Simulation summary

PBEsol on HSE06 geometries gives a gallium–oxygen defect pair (GaSi–OC) in 4H-silicon carbide (space group P6₃mc, #186) (4H polytype, charge 0, spin 1/2, on the hexagonal site of Si and the quasi-cubic site of C, about C1 symmetry, nucleus: Si with 4 C at 1.88 to 1.89 Å, 2.9 Å from the atom with the most spin) an integrated spin magnetization in the atom's Voronoi volume of 0.027 electrons.